{"formula": "Co3FeO8", "sg": "No. 9", "xc": "HSE06 hybrid DFT", "theoretical least direct gap [eV]": 1.04}
{"formula": "Ta4Co5As5", "sg": "No. 82", "xc": "GW (G₀W₀@r2SCAN)", "theoretical least direct gap [eV]": 1.46, "quasiparticle weight at valence top": 0.70, "quasiparticle weight at conduction bottom": 0.76, "theoretical band gap with spin-orbit coupling [eV]": 1.40, "theoretical least direct gap with spin-orbit coupling [eV]": 1.46}